First-principles data

compound & symmetry & system & theory & remark & result & observed \\
\hline
Ca(OH)Cl & P63mc & - & HSE06+D3 & with a line 88% as strong at 351 cm⁻¹ & HSE06 frequency of the most intense IR mode 661 1/cm & - \\
Chevrel-phase NaMo$_6$Se$_8$ (11$\bar{2}$0) surface & - & - & r²SCAN & - & vacuum work function 5.28 eV & - \\
FeB$_2$ & Pnma, no. 62 & - & GGA-PBEsol & - & formation enthalpy -0.39 eV/atom & - \\
hexagonal ErGaO$_3$ & - & - & r2SCANh & - & optical permittivity ε$_{opt}$ 3.73; frequency of the lowest Γ-point optical mode 80 1/cm; highest zone-centre phonon wavenumber with the longitudinal-optical (LO) correction 738 1/cm & - \\
CaAgSi$_2$ & Cmcm, no. 63 & - & phonons alone in r2SCAN, at 300 K & - & electron λ$_{mfp}$ (300 K, r2SCAN, any SOC correction applied) 14.4 nm; intrinsic (phonon-limited) resistivity ρ$_e$-ph at T = 300 K (r²SCAN plus SOC correction, if any) 16.31 μΩ-cm & - \\
LaSnF$_7$ & P2$_1$/c, no. 14 & - & r²SCAN & - & volume 16.4 A^3/atom & - \\
TaMnCo$_4$ (331) surface & F$\bar{4}$3m, no. 216 & - & r²SCAN & - & E$_{surf}$ 2.77 J m⁻² & - \\
PbDy2S4 & Pnma & - & HSE & without LO-TO splitting & top zone-centre optical mode 336 1/cm & - \\
Y2Cu2Se & R-3m & - & r2SCAN+D4 & - & shear modulus 25 GPa; Young's modulus (Y) 69 GPa & - \\
GeSe2 & Fdd2 & - & AMSET without the carriers' screening of phonons (r2SCAN's bands fitted to HSE06's, with spin-orbit coupling) & - & AMSET electron drift mobility at T = 300 K 10 cm2/V·s; AMSET power factor at 300 K and optimal electron doping 6.9 μW/(cm K²); n-type Seebeck coefficient S (10¹⁹ cm⁻³, 300 K, AMSET) -420 μV/K; zT_max (n-type, 300 K, assumed κ$_{lat}$) 0.18; AMSET-calculated n-type mobility at 300 K along the axis with the second-highest mobility 11 cm2/V·s; electron POP scattering rate at 300 K (undoped crystal) 98.8 per ps & GeSe2 (amorphous): electron mobility = 0.14 cm²/(V s) (trap-limited drift mobility) \\
monoclinic FePO4 & P21/c & (11-1) surface & r2SCAN+U & - & IP 7.65 eV & - \\
Pd$_5$AlI$_2$ & I4/mmm, no. 139 & - & r2SCAN+rVV10 & - & formation enthalpy -0.43 eV/atom & - \\
Hf3TiN4 & R-3m & - & r²SCAN & - & magnetic moment per atom 0.00 μ_B/atom & - \\
Rb$_2$SnAs$_2$O$_6$ & R$\bar{3}$m, no. 166 & element: As & r2SCAN+rVV10 & - & principal component of the electric field gradient at the arsenic nucleus -25.46 10²¹ V/m²; As quadrupolar asymmetry parameter η$_Q$ 0.00; nuclear quadrupole coupling constant (NQCC) of ⁷⁵As 191.5 MHz; nuclear quadrupole resonance frequency of arsenic-75 95.7 MHz & - \\
Mg$_3$ZnO$_4$ & Pm$\bar{3}$m, no. 221 & - & DD-r2SCANH with spin-orbit coupling & - & calculated band gap 5.92 eV & - \\
V3Te & Pm-3n & - & r²SCAN & - & mass density 8.00 g cm⁻³; energy relative to competing phases 130 meV per atom; cohesive energy per atom 4.26 eV/atom; N(E$_F$) 0.61 per eV per atom & - \\